Within DFT (r2SCAN), Ni2Si (Pnma) (Co2Si-type structure, axes b < a < c, in shear on (101) along [010], other stresses relaxed) is found to have a deformation energy (1.4% strain in shear) of 0.5 meV per atom, a deformation energy (3.5% strain in shear) of 3.1 meV per atom, a deformation energy (7% strain in shear) of 12.3 meV per atom, a deformation energy (10.5% strain in shear) of 26.6 meV per atom, a deformation energy (14% strain in shear) of 44.7 meV per atom and a deformation energy (17.5% strain in shear) of 65.0 meV per atom.